According to PBEsol, Hf2FeIr2NiAl2 (space group P-4m2) (remark: without LO-TO splitting) has a highest optical phonon frequency at Γ of 306 cm^-1. At the PBEsol level, Al2 In1 Sb3 (space group Imm2) (remark: without LO-TO splitting) shows a highest optical phonon frequency at Γ of 307 cm^-1. At the PET-OMat-S (machine-learned potential) level, Cu7 Ge1 (space group Fm3̄m) (remark: without LO-TO splitting) shows a highest optical phonon frequency at Γ of 235 cm^-1. According to PET-OMat-S (machine-learned potential), Fe1 Mo4 (space group I4/m) (remark: without LO-TO splitting) has a highest optical phonon frequency at Γ of 247 cm^-1. At the PBEsol level, Sr10N4SeS3 (space group P1) (remark: without LO-TO splitting) shows a highest optical phonon frequency at Γ of 405 cm^-1. According to WC, AuCu3-type YSn3 (space group Pm-3m) (remark: without LO-TO splitting) has a highest optical phonon frequency at Γ of 151 cm^-1. According to PBEsol, As1 B2 P1 (space group R3m) ((101̄0)-plane biaxial strain: +2.4%, cell clamped out of plane) (remark: without LO-TO splitting) has a highest optical phonon frequency at Γ of 731 cm^-1. At the PET-OMAD-S (machine-learned potential) level, TiPbSe (space group P4/nmm) (remark: without LO-TO splitting) shows a highest optical phonon frequency at Γ of 269 cm^-1. According to SevenNet-l3i5 (machine-learned potential), Li2 Se5 Sr2 Ti1 (space group C2/m) (remark: without LO-TO splitting) has a highest optical phonon frequency at Γ of 365 cm^-1. According to HSE06, Au1 Ge1 Mg1 Zn2 (space group I4mm) (remark: without LO-TO splitting) has a highest optical phonon frequency at Γ of 233 cm^-1. At the MACE-MPA-0 (machine-learned potential) level, Gd1 In1 Se2 (space group R3̄m) (remark: without LO-TO splitting) shows a highest optical phonon frequency at Γ of 158 cm^-1. At the rVV10 level, C₂₆H₁₂Se₈ (space group P1̄) (remark: without LO-TO splitting) shows a highest optical phonon frequency at Γ of 3152 cm^-1. According to MACE-MPA-0 (machine-learned potential), VGaO3 (space group P63/mmc) (remark: without LO-TO splitting) has a highest optical phonon frequency at Γ of 577 cm^-1. At the SevenNet-0 (machine-learned potential) level, SrPbF₆ (strontium hexafluoroplumbate(IV)) (space group R3̄) (remark: without LO-TO splitting) shows a highest optical phonon frequency at Γ of 510 cm^-1. At the LDA level, MgYIr4 (space group F-43m) (remark: without LO-TO splitting) shows a highest optical phonon frequency at Γ of 264 cm^-1. According to SevenNet-0 (machine-learned potential), Ge1 Si2 Ti5 (space group I4/mcm) (remark: without LO-TO splitting) has a highest optical phonon frequency at Γ of 422 cm^-1. According to r²SCAN+D3(BJ), C₆H₁₄N₄O₄Te₂ (space group P1̄) (at 0.5 gigapascals) (remark: without LO-TO splitting) has a highest optical phonon frequency at Γ of 3544 cm^-1. At the MACE-MPA-0 (machine-learned potential) level, TiVB6 (space group Cm) (remark: without LO-TO splitting) shows a highest optical phonon frequency at Γ of 821 cm^-1. At the PET-OMat-S (machine-learned potential) level, Ge1 V3 (space group Pm3̄n) (with the lattice vectors of V₃Sn) (remark: without LO-TO splitting) shows a highest optical phonon frequency at Γ of 198 cm^-1. At the PBEsol level, As1 Lu1 Pt5 (space group P4/mmm) (remark: without LO-TO splitting) shows a highest optical phonon frequency at Γ of 240 cm^-1. At the rVV10 level, C₁₀H₆As₄Te₄ (space group Fmmm) (remark: without LO-TO splitting) shows a highest optical phonon frequency at Γ of 3067 cm^-1. At the PBEsol level, SrGa₂ (strontium digallide) (space group P6/mmm) (remark: without LO-TO splitting) shows a highest optical phonon frequency at Γ of 225 cm^-1. At the PET-MAD-S 1.6 (machine-learned potential) level, N2 Sc1 Y1 (space group R3̄m) (remark: without LO-TO splitting) shows a highest optical phonon frequency at Γ of 598 cm^-1. According to ADP (force field), hcp copper ((0001) plane strained biaxially by +3%) (remark: without LO-TO splitting) has a highest optical phonon frequency at Γ of 266 cm^-1.